DFT results

Calculations on Si$_5$GeC$_6$ (P31m, no. 157) with WC (remark: doubtful: it includes the strain energy of another functional's geometry) yield an energy of mixing from GeC and SiC in the P-6m2 structure of -0.264 meV/atom.
Calculations on ordered Si$_{0.5}$Ge$_{0.5}$C (P31m, no. 157) with MACE-MPA-0+D3(BJ) (machine-learned potential) yield an energy of mixing from GeC and SiC in the P-6m2 structure of -20.48 meV/atom.